Calculated properties

Compound; Space group; System; Method; Result
tetragonal VO2; P4/ncc; temperature: 600 K; r2SCAN+U; "phonon thermal conductivity (κph) 4.4 W/mK; lattice thermal conductivity κl in the absence of isotopic disorder 4.4 W/mK; lattice thermal conductivity at a grain size of 100 nm 3.4 W/mK; lattice thermal diffusivity (D_lat) 1.3 mm²/s; CV 3.31 MJ/(m³ K); mode-heat-capacity-weighted average anharmonic linewidth as a percentage of frequency 3.2"
Ruddlesden-Popper Sr3Fe2O6; I4/mmm; -; r2SCAN+U; "root mean square atomic displacement (Sr, ∥ c, 298 K) 0.072 Å; root-mean-square displacement of strontium perpendicular to the c axis at 298 K 0.081 Å; root mean square atomic displacement (Fe, ∥ c, 298 K) 0.067 Å; root-mean-square displacement of iron perpendicular to the c axis at 298 K 0.064 Å; root mean square atomic displacement (O, ∥ c, 298 K) 0.093 Å; root-mean-square displacement of oxygen perpendicular to the c axis at 298 K 0.090 Å"